{"compound": "MgO", "system": "N–H defect pair (N_O–H_i), charge -1, spin 1/2, about Cs symmetry, nucleus: Mg with 1 H at 1.88 Å and 6 O at 2.08 to 2.19 Å, 1.88 Å from the atom with the most spin, mean of 2 alike", "method": "HSE06", "remark": "this charge is never the stable one; the isotropic part lacks core polarization", "A_iso(²⁵Mg) [MHz]": 2.56, "axial component b of the ²⁵Mg hyperfine tensor (A∥ = A_iso + 2b) [MHz]": -0.68}